DFT results

r2SCAN+U gives Sr2TiTaO6 in P-1 a mean Ti spin magnetic moment including the spin polarization it induces of 1 Bohr magnetons. r2SCAN meta-GGA predicts that HgAgBr<sub>4</sub> in C2/m, no. 12 has a mean Ag spin magnetic moment including the spin polarization it induces of 0.75 Bohr magnetons. r2SCAN+rVV10 gives C<sub>8</sub>H<sub>12</sub>FeN<sub>2</sub>O<sub>4</sub>S in Pmc2<sub>1</sub>, no. 26 a mean Fe spin magnetic moment including the spin polarization it induces of 4 Bohr magnetons. r2SCAN meta-GGA gives Ir<sub>2</sub>CrMg in P4/mmm, no. 123 a mean Cr spin magnetic moment including the spin polarization it induces of 2.3 Bohr magnetons.